DFT results

RPBE//rev-vdW-DF2 gives the (211) surface of Mo3Si (Pm-3n) (outer planes as cut: Mo2/Mo2Si2/Mo2/Mo2 at depths of 0.0/0.5/1.0/2.0 Å) (remark: not checked against measurements) a work function of 4.09 eV.
DD-PBE0 on HSE06 geometries predicts that the Cl_O–Hᵢ center in alpha-alumina (R-3c, #167) (charge +1, spin 1/2, about C1 symmetry, nucleus: O with 4 Al at 1.78 to 1.97 Å, 2.09 Å from the atom with the most spin) (remark: this charge is never the stable one) has an isotropic ¹⁷O hyperfine coupling a of -32.4 MHz, an axial ¹⁷O hyperfine coupling b (A∥ = a + 2b) of -9.34 MHz, a quadrupole coupling eQVzz/h of ¹⁷O of 2.03 MHz and a net spin on the atom (in its Voronoi cell) of 0.049 electrons.
HSE06 on r2SCAN geometries gives an O atom (bonded to 1 In and 3 Zn; 3.26 Å from the defect) at an O vacancy (charge 0; the missing O was bonded to 1 In, 1 Ga and 1 Zn; nearest metals Ga at 1.4 Å, Zn at 1.5 Å, In at 2.8 Å, Ga at 3.3 Å and Zn at 3.5 Å) in amorphous In-Ga-Zn oxide (In:Ga:Zn = 1:1:4) (remark: such values missed their lab check; a learned potential made the glass) a quadrupole coupling C_Q of ¹⁷O of -2.91 MHz.
r2SCAN gives Oᵢ in iridium (Ir) (Fm-3m, #225) (energetically favored site, oxygen surrounded by 4 Ir, supplied by H₂O decomposition giving off H₂) (remark: this method missed its lab check on heats of solution) a solution energy (without zero-point energy) of 4.72 eV and a solution energy (with zero-point energy) of 4.54 eV.
LC-ωPBE-D3(BJ)/SMD//B3LYP-D4 gives H₃O⁺-mediated Si–N bond hydrolysis in Si(NH₂)₃–NHCH₃ (SiCN cluster model) in aqueous solution (explicit solvation by 3 further H2O, 1 mol dm⁻³ etchant, by an associative mechanism) (remark: this method missed its lab check) a Gibbs energy of the reactant complex relative to the separated reactants (25 °C) of -38.2 kJ/mol, a Gibbs energy of the first transition state relative to the separated reactants (Si-O forms, 25 °C) of -11.9 kJ/mol, a Gibbs energy of the first intermediate relative to the separated reactants (adduct, 25 °C) of -26.5 kJ/mol, a Gibbs energy of the second transition state relative to the separated reactants (3 H transfers, 25 °C) of -15.7 kJ/mol, a Gibbs energy of the second intermediate relative to the separated reactants (adduct, 25 °C) of -99.5 kJ/mol and a Gibbs energy of the third transition state relative to the separated reactants (Si-N breaks, 25 °C) of -53.9 kJ/mol.
r2SCAN gives interstitial Li in amorphous AlN (total charge +1, sample mean over the set of cells) (remark: a learned potential made the glass) a Bader charge of Li (at the start of migration) of 0.87 e, a net spin moment (at the start of migration) of 0 μB, a distance from Li to its nearest atom (at the start of migration) of 1.90 Å and a strain energy of the glass (at the start of migration) of 0.66 eV.
RPA@PBEsol//r2SCAN+rVV10 gives acetylacetone (enol) adsorbed on a free monolayer of MoS2 (not dissociated, surface concentration 0.72E14 cm-2) (remark: not checked against measurements) an adsorption energy (negative if bound) of -0.46 eV.
scalar-relativistic LDA predicts that an isolated pair of neutral Sr and Xe atoms (lowest electronic state found, spin-unrestricted) (remark: unlike r2SCAN's) has a net number of unpaired spins (0.4 Å apart) of 0.00, a net number of unpaired spins (0.5 Å apart) of 2 and a net number of unpaired spins (1.3 Å apart) of 2.
RPBE//rev-vdW-DF2 gives the reaction hfac* → CF3C(O)CC(CF3)O* + H* on Rh(111) (hfac: hexafluoroacetylacetonate) (remark: not checked against measurements) a reaction energy (each species adsorbed separately) of -0.14 eV.
optB88-vdW//rev-vdW-DF2 gives HCO on the Si-terminated PtSi(011) surface (axes b < a < c) (remark: the same calculation in rev-vdW-DF2 missed its lab check) a formation energy (against CH4(g), H2O(g) and H2(g)) of 1.44 eV.
r2SCAN ΔSCF predicts that a Zn atom (neighbours O at 1.94, 2.02, 2.02 and 2.03 Å; nearest metal In at 3.08 Å) in amorphous InGaZnO_x (In/Ga/Zn molar ratio 3/2/1) (quenched, defect-free, sample ID 1) (remark: not checked against measurements; a learned potential made the glass) has a core-level Zn 2p binding-energy shift (relative to its element's mean in the defect-free film) of 0.05 eV.
DD-r2SCAN + one-dimensional multiphonon theory with HSE06 coupling predicts that Ti on Ga's site in zinc-blende GaAs (F-43m) (net spin 1 μB at charge 0 and 2 μB at charge -1) (remark: such values missed their lab check badly, and real capture can be far faster) has a direct multiphonon capture cross-section at 300 K (electron capture at charge 0) of 4e-18 cm².